First-principles data

DFT-PBEsol predicts that CSi2 (space group P-3m1) has a volume of 12.8 Å³ per atom. PBE0@PBE gives NaBH4 (space group P42/nmc) a calculated widest gap near the Fermi level of 8.233 eV and a calculated gap between filled and empty levels of 8.233 eV. DFT (LDA) gives the (110) surface of RbKCl2 (space group P4/mmm) (12.5 Å film) a mean distance to the nearest neighbour of 3.065 Å, a distance between the film's outermost nuclei of 9.531 Å and a shortest distance between two atoms of 3.014 Å. DFT-PBE gives Zr substituting for Ti in TiAu2 (space group I4/mmm) (under -0.8% of biaxial strain in the (001) plane, 20% Zr) a density of states within about 0.4 eV of the Fermi level of 0.591 states/eV per atom, a spin polarisation near the Fermi level of 24.86 %, a net spin moment of the cell of 1.753 μB and a largest spin moment on one atom of 0.330 μB.